Simulation summary

We ran HSE03 on a sheet of CrMn3Te8 (R-3m) (2 layers) and found that its theoretical electronic band gap is 0.00 eV.